Calculated properties

Formula  Symmetry  Case  Functional  Remark  Enthalpy relative to the Pmmm phase [meV atom⁻¹]
LiSbS2  P4/mmm, no. 123  at a pressure of 4 GPa  DFT (LDA)  doubtful: it includes the strain energy of another functional's geometry  -292.7